First-principles data

crystal & symmetry & case & method & remark & surface energy [J/m²] & observed \\
\hline
Mo$_2$W & I4/mmm & (001) facet, 14.1 Å slab & EAM (force field) & - & 2.36 & - \\
Ni$_2$LuB$_2$C & I4/mmm & (100) facet, 5.1 Å slab & r2SCAN & doubtful: it includes the strain energy of another functional's geometry & 2.51 & - \\
Cd & Fm$\bar{3}$m & (111) facet, 17.7 Å slab & PW91 & doubtful: it includes the strain energy of another functional's geometry & 0.24 & Cd (phase not stated): mean surface energy = 0.675 J/m² (563 to 573 K) \\
GaTaC2 & R3m & (11-20) surface, 8.6 Å film & PBEsol & doubtful: it includes the strain energy of another functional's geometry & 2.12 & - \\
Al$_6$Co$_2$RhRu$_3$ & P2/m & (100) facet, 6.2 Å slab & PBE & doubtful: it includes the strain energy of another functional's geometry & 2.40 & - \\
cubic BAs & F$\bar{4}$3m & (110) facet, 15.2 Å slab & revPBE & doubtful: it includes the strain energy of another functional's geometry & 1.34 & - \\
NiTiGe$_2$ & Pmn2$_1$ & (100) facet, 3.9 Å slab & PBEsol & - & 1.26 & - \\
Hg2SSe & P3m1 & (11-20) surface, 8.5 Å film & PBEsol & - & 0.16 & - \\